Calculated properties

## Be-doped BAs (F-43m, 6.25% of B sites substituted, 2.3×10²¹ cm⁻³), neutral dopants on a regular lattice, r2SCAN cell of the dopant-free crystal
r²SCAN results
remark: not checked against measurements
change in the Fermi level's distance below the VBM on including SOC (rigid bands of the undoped host holding as many holes): 0.065 eV

## bulk BP (F-43m) in which 1.56% of the boron sites are occupied by carbon (impurity density 6.7×10²⁰ cm⁻³), neutral dopants on a regular lattice, r2SCAN cell of the dopant-free crystal
r²SCAN results
remark: not checked against measurements
difference in Fermi level depth in the conduction band (with SOC minus without, undoped host, rigid bands, equal electron count): 0.000 eV

## Sn-doped AlP (F-43m, 6.25% of Al sites substituted, 1.5×10²¹ cm⁻³), neutral dopants on a regular lattice, r2SCAN cell of the dopant-free crystal
r²SCAN results
remark: not checked against measurements
difference in Fermi level depth in the conduction band (with SOC minus without, undoped host, rigid bands, equal electron count): 0.000 eV

## Zn2SnO4 (P4122) with Ta on 12.5% of the Sn sites (1.5×10²¹ cm⁻³), periodic array of neutral dopants, at the undoped r2SCAN lattice
r²SCAN results
remark: not checked against measurements
difference in Fermi level depth in the conduction band (with SOC minus without, undoped host, rigid bands, equal electron count): 0.000 eV

## MgZnO2 (Pmc21) with Al on 12.5% of the Mg sites (2.6×10²¹ cm⁻³), ordered alloy, periodic array of neutral dopants, at the undoped r2SCAN lattice
r²SCAN results
remark: not checked against measurements
difference in Fermi level depth in the conduction band (with SOC minus without, undoped host, rigid bands, equal electron count): -0.001 eV

## bulk InSb (F-43m) in which 6.25% of the antimony sites are occupied by selenium (impurity density 9.0×10²⁰ cm⁻³), neutral dopants in a periodic supercell, undoped r2SCAN+rVV10 lattice parameters
r²SCAN results
remark: not checked against measurements
difference in Fermi level depth in the conduction band (with SOC minus without, undoped host, rigid bands, equal electron count): -0.127 eV

## cubic BN (F-43m) containing 1.3×10²¹ cm⁻³ substitutional Se on N sites (1.56% site fraction), neutral dopants on a regular lattice, r2SCAN cell of the dopant-free crystal
r²SCAN results
remark: not checked against measurements
difference in Fermi level depth in the conduction band (with SOC minus without, undoped host, rigid bands, equal electron count): 0.000 eV

## Zn2SnO4 (P4122) with Ti on 3.12% of the Zn sites (7.7×10²⁰ cm⁻³), periodic array of neutral dopants, site beside 6 O, at the undoped r2SCAN lattice
r²SCAN results
remark: not checked against measurements
difference in Fermi level depth in the conduction band (with SOC minus without, undoped host, rigid bands, equal electron count): 0.000 eV

## Ge-doped GaSb (F-43m, 6.25% of Sb sites substituted, 1.1×10²¹ cm⁻³), neutral dopants in a periodic supercell, undoped r2SCAN+rVV10 lattice parameters
r²SCAN results
remark: not checked against measurements
change in the Fermi level's distance below the VBM on including SOC (rigid bands of the undoped host holding as many holes): 0.197 eV

## CdTe (F-43m) with Na on 3.12% of the Cd sites (4.5×10²⁰ cm⁻³), periodic array of neutral dopants, at the undoped r2SCAN+rVV10 lattice
r²SCAN results
remark: not checked against measurements
change in the Fermi level's distance below the VBM on including SOC (rigid bands of the undoped host holding as many holes): 0.107 eV

## bulk InSb (F-43m) in which 6.25% of the indium sites are occupied by zinc (impurity density 9.0×10²⁰ cm⁻³), neutral dopants in a periodic supercell, undoped r2SCAN+rVV10 lattice parameters
r²SCAN results
remark: not checked against measurements
change in the Fermi level's distance below the VBM on including SOC (rigid bands of the undoped host holding as many holes): 0.196 eV

## C-doped BP (F-43m, 6.25% of P sites substituted, 2.7×10²¹ cm⁻³), neutral dopants on a regular lattice, r2SCAN cell of the dopant-free crystal
r²SCAN results
remark: not checked against measurements
change in the Fermi level's distance below the VBM on including SOC (rigid bands of the undoped host holding as many holes): 0.014 eV